DFT results

beta-Si3N4, O interstitial defect (O_i), charge -1, spin 1/2, about Cs symmetry, nucleus: N with 3 Si at 1.74 to 1.75 Å, 2.5 Å from the atom with the most spin
functional: HSE
remark: this charge is never the stable one
net p-electron spin within the atom's projector augmented-wave sphere: 0.043 electrons

atomic Ru adsorbed on Ru(0001)
functional: rev-vdW-DF2
sum of net atomic Bader charges over the adsorbate: -0.05 e
ΔΦ (after minus before adsorption) at one adsorbate per 1.02 nm²: -0.40 eV
highest harmonic wavenumber of the adsorbate: 211 cm-1

amorphous SiO2 with 4.1 OH per nm², reaction O-H* + MoCp2H2 → O-MoH(C5H5)2* + H2 (MoCp2H2 = bis(cyclopentadienyl)dihydridomolybdenum) at a full inhibitor layer of bis(dimethylamino)dimethylsilane (bound by SiMe2(NMe2)2 + H* → SiC4H12N* + C2H7N; 2.1 per nm²), 1.45 nm² cell
functional: r2SCAN+rVV10
remark: not checked against measurements; a spectator ligand has slipped on or left its metal; an unconfirmed saddle; one patch of a glass that a learned potential made; the slab has a lower form
ΔETS (vs. separated reactants): 2.26 eV
barrier height measured from the adsorbed state: 3.06 eV
change in transition-state energy on inhibition, inhibited minus uninhibited, most favourable site on each surface: 2.06 eV

oxygen vacancy in TiN(001)/a-Ta2O5/TiN(001) stack with 5.2 extra O atoms per nm², 1.9 angstrom from the electrode's outer atomic plane at interface no. 2, bonding partners 1 Ta and 1 Ti, 8.6×10¹³ per square centimetre
functional: LAK
remark: one site in one model; only metastable here
number of electrons transferred from the defect to the electrode (Bader): 0.80

hydroxylated monoclinic-phase ZrO2 (001), bridging OH site density 7.5 per nm², reaction O-H* + O-Hf(C5H5)(NMe2)2* → (O)2Hf(C5H5)(NMe2)* + HNMe2 (later ligand exchange; following O-H* + HfCp(NMe2)3 → O-Hf(C5H5)(NMe2)2* + HNMe2; the grafted Hf is bonded to two O and one OH of the surface), 1.07 nm² simulation cell
functional: r2SCAN+rVV10
ZPVE correction to the activation barrier: -0.11 eV
ΔZPE of reaction (to separated products): -0.03 eV

the reactant complex of the gas-phase reaction MoOCl4 + Si(NH2)(OSiH3)3 → MoO(NH2)Cl3 + SiCl(OSiH3)3, singlet; second reactant: a molecular model of an amino group on oxide; surface modeled: silicon oxynitride
functional: PW6B95-D3(BJ)//ωB97X-D3(BJ)
remark: not checked against measurements
ΔH_298 with respect to the isolated reactants: -87.9 kJ mol⁻¹

two-atom system of uncharged Ne and Pt in free space, lowest state found, E(AB) − E(A) − E(B)
functional: scalar-relativistic PBE0
remark: not checked against measurements; lacks spin-orbit coupling, which matters here
energy relative to the separated atoms at R = 0.9 Å: 138.4 eV
energy relative to the separated atoms at R = 1 Å: 86.29 eV
energy relative to the separated atoms at R = 1.1 Å: 53.43 eV
energy relative to the separated atoms at R = 1.2 Å: 32.80 eV
energy relative to the separated atoms at R = 1.3 Å: 20.02 eV
energy relative to the separated atoms at R = 1.4 Å: 12.23 eV

O-site vacancy in amorphous quaternary In–Ga–Zn–O, In:Ga:Zn = 2:1:3, mean across samples, EF at CBM, reservoir ½O2
functional: HSE06 (relaxed in HSE06)
remark: a learned potential made the glass; not checked against measurements
defect formation energy at the lowest-energy site, q = +2: 1.63 eV
defect formation energy at the lowest-energy site, q = 0: 2.48 eV

bixbyite In2O3 (Ia-3), F–H defect pair (F_i–H_i), charge +1, spin 1/2, about C1 symmetry, nucleus: In with 6 O at 2.09 to 2.24 Å, 2.24 Å from the atom with the most spin
functional: DD-PBE0 on HSE06 geometries
remark: the defect's images may have set the spin's place; the isotropic part lacks core polarization
isotropic part of the ¹¹⁵In hyperfine interaction: -278 MHz
b(¹¹⁵In) (A∥ = a + 2b): -5.62 MHz

aqueous reaction with reactants H2O and Ge(GeH3)3(OGeH3) and products GeH3(OH) and Ge(OH)(GeH3)3, in pure water, 1 M undissociated molecules, continuum solvation only
functional: ωB97M-V/SMD//B3LYP-D4
remark: checked against only a few measurements
free-energy change ΔG from reactants to products at 25 °C: -5.0 kJ mol⁻¹
electronic energy of reaction: 12.6 kJ mol⁻¹

bare (110) face of RuAl, C atom (in C5H5; bonded to H and 2 C, and to Ru of the surface; one of 5 alike) of reacted MgCp2 (split into C5H5Mg (on Al and Ru) and C5H5 (on Ru)), adsorbed at an areal density of 1.00/nm²
functional: PBEsol ΔSCF on r2SCAN+rVV10 geometries
remark: its lab check passed, but had no case like this; other products may be lower
C 1s XPS peak position on a Fermi-referenced binding-energy scale calibrated with one measured line: 284.43 eV

loss of one H atom from adsorbed CH3CH2CH3 to the surface, forming CH3CH2CH2* and H*, on Al-terminated Al3Ta(110)
functional: optB88-vdW//rev-vdW-DF2
remark: the same calculation in rev-vdW-DF2 missed its lab check
activation energy (Ea) relative to the adsorbed reactant state: 1.66 eV
energy of the activated complex relative to the reactant in the gas phase: 1.31 eV